Calculated properties

hybrid DFT (HSE06) predicts that an O vacancy with added H near the interface of SiO2 on Si(001) (0.3 Å into the Si from interface 1) (remark: one site in one model; not checked against measurements) has a binding energy of H referenced to interstitial H (2.3 Å into the amorphous SiO2), Fermi energy at the VBM of Si, positive = bound of 0.58 eV and a binding energy of H referenced to interstitial H (2.3 Å into the amorphous SiO2), Fermi energy at mid-gap of Si, positive = bound of 0.58 eV.